Simulation summary

RPBE//rev-vdW-DF2 gives the reaction cyclo[CH(SiI)CHCHCHCH]* → cyclo[CH(Si)CHCHCHCH]* + I* on Si-terminated hexagonal MoSi2(10-11) (remark: not checked against measurements; the surface itself rearranges) a reaction energy relative to isolated adsorbed species, without coadsorbate interactions of -0.48 eV. optB88-vdW//rev-vdW-DF2 gives the dissociation of adsorbed Co(C2H5)Cl into adsorbed Co(C2H4)Cl and H on the Al/Co-terminated CoAl(110) surface (remark: this method puts whole depositions too far uphill; the program warned about an electronic state) a reaction energy relative to isolated adsorbed species, without coadsorbate interactions of -0.45 eV.